Br-doped 2H-MoTe₂ (P63/mmc) with 2.08% of Te sites substituted (5.4×10²⁰ cm⁻³) (bulk layered crystal, periodic array of neutral dopants, at the undoped r2SCAN+rVV10 lattice, site symmetry m, no spin-orbit coupling) was studied in LAK on r2SCAN+rVV10 geometries (remark: not checked against measurements; another form is close in energy, and other methods may prefer it), where its Br contribution to the conduction band minimum equals 0.7 % and its exchange splitting of the conduction band minimum (minority minus majority spin) equals 0.028 eV.